First-principles data

formula & symmetry & case & theory & remark & ionization energy [eV] & experiment \\
\hline
(110)-oriented cubic AlAs surface & - & d$_{slab}$ = 18.1 Å & PBE & - & 5.21 & AlAs (F-43m): ionisation energy = 6 eV \\
GeSb$_2$SeTe$_3$ & R3m, No. 160 & free-standing 2D crystal, 1-layer & r²SCAN+rVV10 & doubtful & 5.22 & - \\
BiSbSTe$_2$ & R3m, No. 160 & free-standing 2D crystal, 1-layer & HSE06@PBE & doubtful & 5.30 & - \\
(11$\bar{2}$0)-oriented InY$_2$AlN$_4$ surface & P3m1, No. 156 & d$_{slab}$ = 9.0 Å & RPBE & - & 3.33 & - \\
(11$\bar{2}$0)-oriented ZrSiC$_2$ surface & P6$_3$mc, No. 186 & d$_{slab}$ = 8.2 Å & PBE & - & 3.64 & - \\
(11$\bar{2}$0)-oriented InGaAlAs$_3$ surface & P3m1, No. 156 & d$_{slab}$ = 4.2 Å & r2SCAN & - & 5.61 & - \\
1T-SnSe$_2$ & P$\bar{3}$m1, No. 164 & free-standing 2D crystal, N = 2 layers & PBE+D3(BJ) & - & 5.93 & - \\
PbZnS2 & Cm & (010) surface, 3.7 Å film & PBEsol & - & 5.55 & - \\
Hg3S2Te & P3m1 & (11-20) surface, 8.5 Å film & HSE06 & - & 5.67 & - \\
(11$\bar{2}$0)-oriented K$_4$ZnP$_2$ surface & R$\bar{3}$m, No. 166 & d$_{slab}$ = 13.9 Å & PBEsol & - & 2.82 & - \\
(100)-oriented ScAlPAs surface & Pmn2$_1$, No. 31 & d$_{slab}$ = 8.2 Å & PBE & doubtful: the cells may differ in a second way, such as a distortion that only some of them made, so their differences needn't come from the stated change & 4.61 & - \\
Hf$_2$S$_3$Se & Cm, No. 8 & free-standing 2D crystal, N = 2 layers & HSE06 & - & 6.47 & - \\
AlHfN2F & P-6m2 & (11-20) surface, 8.3 Å film & PBE0@PBE & - & 5.06 & - \\
(10$\bar{1}$0)-oriented wurtzite GaN surface & P6$_3$mc, No. 186 & d$_{slab}$ = 11.2 Å & PBE & - & 5.66 & GaN (P63mc): ionisation energy = 7.5 eV (p-type; sum of electron affinity and band gap) \\
(11$\bar{2}$0)-oriented SnGe$_2$ surface & P3m1, No. 156 & hydrogen-terminated film, 8.6 Å thick & PBEsol & - & 4.45 & - \\
(100)-oriented CdZn$_2$S$_2$Se surface & Imm2, No. 44 & d$_{slab}$ = 3.9 Å & AM05 & - & 5.84 & - \\
Cu3In2AlO6 & C2/m & (100) surface, 14.3 Å film & LDA & - & 5.95 & - \\
Bi$_2$Sb$_2$STe$_5$ & Pm, No. 6 & free-standing 2D crystal, N = 3 layers & r²SCAN+D3(BJ) & doubtful & 5.31 & - \\
(100)-oriented KLiZnS$_2$ surface & I$\bar{4}$m2, No. 119 & d$_{slab}$ = 3.9 Å & PBEsol+D3(BJ) & - & 4.78 & - \\
In$_2$SeS & R3m, No. 160 & free-standing 2D crystal, 1-layer & HSE06@PBE & doubtful & 6.57 & - \\
(100)-oriented IrSbS surface & Pmn2$_1$, No. 31 & d$_{slab}$ = 7.7 Å & LAK & - & 4.97 & - \\
(11$\bar{2}$0)-oriented InAl$_2$P$_3$ surface & P3m1, No. 156 & d$_{slab}$ = 5.9 Å & HSEsol & - & 6.05 & - \\
(110)-oriented LiAgTe surface & F$\bar{4}$3m, No. 216 & d$_{slab}$ = 4.6 Å & HSE06@PBE & - & 4.86 & - \\
(11$\bar{2}$0)-oriented In$_2$GaN$_2$As surface & P3m1, No. 156 & d$_{slab}$ = 3.6 Å & PBE+D3(BJ) & - & 5.14 & - \\